Computed values

When ZnMg₃Y₄ (No. 123) is calculated with r2SCAN meta-GGA, the bulk modulus K is 48 GPa.